rhombohedral Ni<sub>3</sub>Ir<sub>2</sub> (R-3m, rhombohedral) | r²SCAN | density of states at the Fermi energy: 1.04 per eV per atom
monoclinic C<sub>4</sub>H<sub>6</sub>ClN<sub>3</sub>Zn (P2<sub>1</sub>/c, monoclinic) | r²SCAN+rVV10 shifted to the HSE06 gap | RI (long-wavelength limit): 1.67 | high-frequency relative permittivity: 2.79 | real refractive index (589 nm): 1.69 | optical birefringence (λ → ∞): 0.104 | birefringence at 589 nm: 0.110 | Abbe value: 46
orthorhombic Ni<sub>8</sub>InSn<sub>2</sub> (Immm, orthorhombic) | r²SCAN | number of electrons in occupied 5s states per Sn atom: 1.5 | centre of gravity of the occupied Sn 5s states with respect to the Fermi energy: -8.26 eV | number of electrons in occupied 5p states per Sn atom: 2.9 | centre of gravity of the occupied Sn 5p states with respect to the Fermi energy: -3.96 eV
tetragonal Mg<sub>8</sub>Ag (I4/mmm, tetragonal) | r²SCAN | formation energy per atom: -0.02 eV/atom
orthorhombic La<sub>2</sub>CuMnS<sub>5</sub> (Cmc2<sub>1</sub>, orthorhombic) | r²SCAN | V<sub>zz</sub>(Cu): 4.54 ×10²¹ V/m² | copper electric field gradient (EFG) asymmetry parameter: 0.26 | magnitude of e²qQ/h at the Cu site: 24.1 MHz | highest ν<sub>NQR</sub>(Cu): 12.2 MHz | V<sub>zz</sub>(Mn): -1.29 ×10²¹ V/m² | manganese electric field gradient (EFG) asymmetry parameter: 0.86
tetragonal BaLaFeO<sub>4</sub> (I4mm, tetragonal) | r²SCAN+U | average electron effective mass: 7.30 m0
Bi2FeCrO6 (R3) | r²SCAN+U | magnetic polarization J: 0.19 T
Ta3Pd7Au2 (I4/mmm) | r²SCAN | cell volume per atom: 15.6 Å3/atom